Computed values

According to DD-RSH-CAM, Sr2TeBr2 (R-3m) (+2.25% uniaxial strain along [0001], other dimensions held) has a computed bandgap energy of 4.86 eV. At the rVV10 level, CdSbO2F (No. 11) shows a computed bandgap energy of 2.10 eV. At the AM05 level, Z-phase TaCrN (P4/nmm) (-1.5% biaxial strain in the (001) plane) shows a computed bandgap energy of 0.00 eV. According to HSE06, Cu2InBSe4 (I-4) has a computed bandgap energy of 1.77 eV. According to r²SCAN, Mg2HfTiO6 (R3) has a computed bandgap energy of 4.10 eV. At the HSE06+D3(BJ) level, NbOIBr2 (C2) shows a computed bandgap energy of 2.07 eV. According to r²SCAN, Sc4P3S (No. 65) has a computed bandgap energy of 0.00 eV. According to PBEsol+D3(BJ), Al5GaN4P2 (No. 156) (3 GPa) has a computed bandgap energy of 0.00 eV. According to PBEsol, WVNbTa (No. 216) has a computed bandgap energy of 0.00 eV. According to r²SCAN, AgRh2La2 (No. 10) (+2.4% isotropic strain within the (001) plane) has a computed bandgap energy of 0.00 eV. At the B3LYP level, NaGaAs (C2/m) (-2% biaxial strain in the (001) plane) shows a computed bandgap energy of 1.18 eV. According to HSE06, Zn2Cd2MgO5 (No. 160) ((10-10) biaxial strain, ε∥ = +2%, ε⊥ = 0) has a computed bandgap energy of 1.73 eV.